4H-SiC, Mo$_\text{i}$ defect, 4H polytype, charge +1, spin 1/2, about C3v symmetry, nucleus: C with 4 Si at 1.88 to 1.99 Å and 1 Mo at 2.31 Å, 2.31 Å from the atom with the most spin, mean of 3 alike; PBEsol on HSE06 geometries; A$_{iso}$(¹³C) -3.45 MHz; dipolar ¹³C hyperfine coupling constant T (A∥ = a$_{iso}$ + 2T) 0.41 MHz; Voronoi spin population of the atom 0.008 electrons
diamond (C), Hf$_\text{C}$ defect, charge +1, spin 1/2, about Cs symmetry, nucleus: C with 4 C at 1.51 to 1.60 Å and 1 Hf at 2.27 Å, 1.53 Å from the atom with the most spin, mean of 2 alike; PBEsol on HSE06 geometries; A$_{iso}$(¹³C) -4.13 MHz; dipolar ¹³C hyperfine coupling constant T (A∥ = a$_{iso}$ + 2T) 1.64 MHz; Voronoi spin population of the atom 0.007 electrons